DFT results

compound, space group, case, method, calculated band gap [eV], measured
Bi2SrO6, #162, +1% [11-20] uniaxial strain, DD-r²SCANH, 3.42, unstrained Bi2SrO6 (P-31m): optical gap 1.93 eV (diffuse reflectance)
In3YB4O12, #155, pressure: 16 GPa, DD-r²SCANH, 7.39, -
MgHgTe2, Pmn21, -, DFT-r2SCAN, 0.95, -
Hf2TaS3Se3, #8, -, r²SCAN+rVV10, 0.00, -
2H-WS2, P63/mmc, -, GW (G0W0 from PBEsol), 1.52, "band gap 1.35 eV (2H, single crystal, 300 K, indirect, optical absorption)"
NaBeAs, P63/mmc, -, DFT-PBEsol, 1.23, -
double perovskite AgCs2AsCl6, #225, -, GW (G0W0 from HSE06), 2.52, -
FeRh4La2Sb3, #115, lattice parameters set to La2Rh4FeAs3 values, DFT-HSE06, 0.00, -
RhBiTe, P213, at 3 GPa, DFT-PBEsol, 0.17, -
epsilon-FeSi, -, (110)-plane biaxial strain: -4.5%, HSEsol, 1.28, "unstrained FeSi (ε, B20, P213): band gap 0.06 eV"
Al4Ni, #87, (001)-plane biaxial strain: +1.2%, DFT-HSE06, 0.00, -
FeLaSe3, #62, -, DFT-HSE06, 0.00, -
C4Se6, #14, -, HSE06+D3(BJ), 1.78, -
MgMoN2, P63/mmc, +3% shear strain between [11-20] and [0001], AM05, 0.71, -
MoSr3O6, #14, (100)-plane biaxial strain: +1%, DFT-HSE06, 3.66, -
ZnPt2Sc, #225, -, mBEEF, 0.00, -